At the PBE0 level, C3S2 (space group Cmce, no. 64) (+1.5% shear strain between [100] and [010]) shows a calculated smallest direct gap of 3.624 eV.

At the HSE06 level, Pt3FePdNi3 (space group P4mm, no. 99) (remark: doubtful: it includes the strain energy of another functional's geometry) shows a formation energy of -0.29 eV per atom.

According to HSE06, AuAlSnSe4 (space group P1, no. 1) (remark: doubtful: it includes the strain energy of another functional's geometry) has an energy relative to the I-4 order of 59.94 meV/atom.

According to r2SCAN+D3(BJ), C5H13N3O3 (space group P-1, no. 2) (+2% biaxial strain in the (001) plane, other dimensions held) has a mean distance to the nearest neighbour of 1.110 Å, a shortest distance from C to its first shell of neighbours of 1.089 Å and a longest distance from C to its first shell of neighbours of 1.317 Å.

According to LDA, Fe7Co (space group Pmmm, no. 47) has a density of states within about 0.2 eV of the Fermi level of 0.919 states/eV per atom, a spin polarisation near the Fermi level of 27.30 % and a largest spin moment on one atom of 2.493 μB.

According to r2SCAN, K2GeBr6 (space group I4/m, no. 87) has a volume of 31.2 Å³ per atom.

At the HSE06 level, BaCaCdSb2 (space group Cmc21, no. 36) (+3% uniaxial strain along [100], other dimensions held) shows a calculated band gap of 0.60 eV.

According to optB88-vdW, SrAl2ZrO6 (space group R32, no. 155) has an electron effective mass of 1.44 electron masses.